Calculated properties

At the r2SCAN level, the Fe2TbSi2 (001) surface (No. 139) shows a surface energy of 2.00 J/m².
At the r2SCAN level, KAg3S2 (R-3m) shows a volume of 23.6 Å³ per atom.